First-principles data

ordered In₀.₇₅Ga₀.₂₅Te₀.₇₅Se₀.₂₅, sheet | r²SCAN (remark: doubtful) | VBM depth below vacuum: 5.67 eV
orthorhombic Lu₂TiO₅ (space group Cmcm), (0 0 1) face, 15.4 Å film | HSE03 | VBM depth below vacuum: 5.19 eV